* RbKZn2P2 (#164): HSE computed smallest direct gap 1.635 eV
* CsKGaInCl6 (#146): PET-MAD-S 1.6 (machine-learned potential) elastic constant C44 8.39 GPa, Poisson's ratio (Hill average) 0.354, longitudinal speed of sound in a polycrystal 2.850 km/s, transverse speed of sound in a polycrystal 1.353 km/s, elastic Debye temperature 146.1 K
* Zn2Cd4SeTe5 (#156), under biaxial strain of -1.5% in the (0001) plane: GGA-PBEsol (remark: without LO-TO splitting) top optical phonon 218 cm-1
* HfGa2Al (I4/mmm), on the lattice of TaGa2Al: r²SCAN resistivity times mean free path, ρλ (in the basal plane) 14.88 10⁻¹⁶ Ω m², resistivity times mean free path, ρλ (along c) 14.32 10⁻¹⁶ Ω m²
* ordered Sn0.25Si0.75O2 (#10): r2SCANh computed smallest direct gap 4.885 eV
* BaAl2B2O7 (#155): PET-OMAD-S (machine-learned potential) volume 13.7 Å³/atom
* Ge5C3 (#160): mBEEF (remark: doubtful: it includes the strain energy of another functional's geometry) energy of formation 0.52 eV/atom
* BaPtAuGe2 (#119): r2SCAN+SOC volume 22.5 Å³/atom